DFT results

crystal & space group & case & theory & PBEsol+U+V band gap [eV] \\
\hline
MnFeMoSb2(PO4)6 & R3 & element: Mo & PBEsol+U+V (U and V by linear response) & 2.17 \\
Li2SnV2O6 (lithium tin vanadium oxide) & Pnma, no. 62 & element: V & PBEsol+U+V (U and V by linear response) & 3.38 \\